At the HISS level, a sheet of WSTe [Imm2] (1 layer) shows a me* of 0.35 m₀.
At the PBEsol level, HfTi3Pt18In2 [I4mm] shows an E_f of -0.79 eV atom⁻¹.
According to PBEsol, HgZnSe2 [Pmn21] has a lattice parameter along the a axis of 4.135 Å, a lattice constant b of 8.332 Å and a cell length c of 5.885 Å.
At the HSE06 level, the point defect Mg(Y) (q = 0) in Cu2MgY2 [P4/mbm, No. 127] (30-atom supercell) shows an electronic density of states near the Fermi level (within about 0.4 eV) of 0.697 states/eV per atom.
According to PBEsol, NiCu2Sn4 [C2/m] has an electronic density of states near the Fermi level (within about 0.4 eV) of 0.398 states/eV per atom.
At the PBEsol level, Zn substituting for Sn in Ni3Sn [P63/mmc] (1 in 6) (remark: doubtful: the average over energy may be far from the value at the Fermi level itself, and can even change the other way) shows an electronic density of states near the Fermi level (within about 0.4 eV) of 0.988 states/eV per atom.
At the r2SCAN level, O4TiV [Pmc21, No. 26] shows an average volume per atom of 16.0 Å3/atom.
At the r2SCAN level, the point defect Rh(Mg) (q = 0) in GaMg2Rh [P63/mmc, No. 194] (32-atom supercell) shows an avg. 1NN radial relaxation around the defect (+ outward, − inward) of -0.131 Å and a maximum atomic displacement in the host lattice of 0.566 Å.
According to HISS, AgBa2Pt3Sn4 [P-4m2, No. 115] has an electronic density of states near the Fermi level (within about 0.4 eV) of 0.377 states/eV per atom.
At the PBEsol+DMFT level, Pd3Te2 [Ibam, No. 72] shows a largest paramagnetic-state d-shell local moment at long times of 0.025 μB, a largest instantaneous d-shell moment m_inst of 0.734 μB and a quasi-particle mass in units of the bare band mass of 1.042.
According to WC, the point defect Fe(Pb) in α-O2Pb [Pbcn, No. 60] (doped with 25% iron) (remark: doubtful: the moment doesn't fit the electron count, so bands are partly filled on this k-mesh) has a M_tot per cell of 2.126 μB and a maximum site-projected spin moment of 1.747 μB.
According to vdW-DF-cx, MoV6(11-20) [R-3, No. 148] (slab thickness = 16.7 Å) has an electronic density of states near the Fermi level (within about 0.2 eV) of 1.506 states/eV per atom.
According to PBEsol, AuCs2CuI6(1 0 0) [I4/mmm, No. 139] (slab thickness = 12.1 Å) has a valence band maximum below the vacuum level of 5.61 eV.
According to HISS, F6FeLiRa(11-20) [P312, No. 149] (slab thickness = 8.0 Å) has an electron affinity χ of 3.56 eV.
According to LDA, TiZrCoSi2 [F222] has an electronic density of states near the Fermi level (within about 0.4 eV) of 0.972 states/eV per atom, a near-EF spin polarization of 8.79 % and a maximum site-projected spin moment of 0.415 μB.
According to r2SCAN, the point defect V(Ca) (q = 0) (site 5 of 5) in Ca5MnP4 [Cm, No. 8] (30-atom supercell) (remark: not the ground state) has an avg. 1NN radial relaxation around the defect (+ outward, − inward) of 0.139 Å and a maximum atomic displacement in the host lattice of 0.494 Å.
At the HSE06 level, the point defect Pt(Mo) in BMo [C2/c, No. 15] (1/14 substitution) shows an energy of substitution of 2.03 eV.
At the rigid-ion Morse (force field) level, ordered Ba0.25Sr0.5Ca0.25Zr0.5Ti0.5O3 [R3m, No. 160] shows an average volume per atom of 13.2 Å3/atom.
According to r2SCAN, the point defect Hg(Ga) in CoGaRhZn [F-43m, No. 216] (1/8 substitution) has a lattice parameter along the a axis of 5.881 Å, an average bond length at the dopant site (8 nearest neighbors) of 2.634 Å and a change in cell volume per atom of 1.853 %.
According to PET-OMat-S (machine-learned potential), ordered Mg0.5Zn0.25Cd0.25S [Cm, No. 8] has a Hill shear modulus of 21.19 GPa, a VRH Young's modulus of 56.52 GPa, a frequency of the highest optical mode at Γ in the computed cell of 354.6 1/cm, a formation energy referenced to the Cm phases of MgCdS2 and MgZnS2 of 2.444 meV atom⁻¹, a ν_VRH of 0.334 and a polycrystalline P-wave velocity of 5.158 km/s.
According to r2SCAN, the point defect Sb(Au) (q = 0) (next to 5 Sb and 1 Sn) in Au3Sb2Sn [I4/mmm, No. 139] (30-atom supercell, elemental reference states) has a formation energy E_f of 0.30 eV.
At the TASK level, Al3CuSi2Zr3(10-10) [P-62m, No. 189] (slab thickness = 11.6 Å) shows an E_vac − EF of 3.17 eV.
According to BLYP, CoSi2WZr(1 0 0) [I-4m2, No. 119] (slab thickness = 7.5 Å) (remark: doubtful: it includes the strain energy of another functional's geometry) has a surface formation energy of 1.42 J m-2.
According to r2SCAN+D3(BJ), ordered Mg0.2Cd0.8O(0 0 1) [I4/m, No. 87] (slab thickness = 4.6 Å) has a valence band maximum below the vacuum level of 5.03 eV.